{"formula": "hexagonal Na2CO3", "xc": "hybrid DFT (HSE06)", "formation energy [eV/atom]": -1.8, "experiment": "Na2CO3 (C2/m): formation enthalpy -1130.7 kJ/mol (298.15 K)"}
{"formula": "Au2TiAl", "sg": "Fm-3m", "xc": "DFT (PBEsol)", "formation energy [eV/atom]": -0.5}
{"formula": "tetragonal LiZnP", "sg": "P4/nmm", "xc": "DFT (r2SCAN)", "formation energy [eV/atom]": -0.6}